Computed values

crystal; symmetry; case; functional; remark; result
InGa4As4P; I-4; -; DFT-PBE; -; harmonic average of the effective mass of holes over crystal directions 0.093 m_0
rhombohedral MoS2; -; 2D slab, 1-layer; PBE+D3(BJ); -; harmonic average of the effective mass of holes over crystal directions 0.579 m_0
ZnMgSiO4; C2/m, no. 12; -; DFT-PBE; -; harmonic average of the effective mass of holes over crystal directions 3.150 m_0
Ti3SiO8; C222, no. 21; -; DFT-PBEsol; doubtful; harmonic average of the effective mass of holes over crystal directions 2.691 m_0
Pb5SSe4; Immm, no. 71; -; DFT-PBE; doubtful; harmonic average of the effective mass of holes over crystal directions 0.126 m_0
fergusonite YNbO4; C2/c; -; r2SCAN+D3(BJ)-ATM; -; harmonic average of the effective mass of holes over crystal directions 1.828 m_0
GaInS2; P6_3mc, no. 186; 2D slab, 4 ML; optB88-vdW; -; harmonic average of the effective mass of holes over crystal directions 4.044 m_0
SnGeSi6O16; C2/m, no. 12; -; DFT-PBEsol; -; "harmonic average of the effective mass of holes over crystal directions 1.289 m_0; excess enthalpy over a mechanical mixture of C2/m SnSi3O8 and C2/m GeSi3O8 10.45 meV per atom"
Ca2ScVO6; I4/m; -; LAK; doubtful; harmonic average of the effective mass of holes over crystal directions 2.439 m_0
CdMg2C3N6; C2/m, no. 12; -; mBJ; -; harmonic average of the effective mass of holes over crystal directions 1.199 m_0
InGa2AlO6; R3; -; DFT-PBEsol; doubtful; harmonic average of the effective mass of holes over crystal directions 1.575 m_0
Sn3Au4Sc4Ge; P-43m, no. 215; -; SCAN; -; "harmonic average of the effective mass of holes over crystal directions 0.283 m_0; excess enthalpy over a mechanical mixture of F-43m ScAuSn and F-43m ScAuGe 9.438 meV per atom"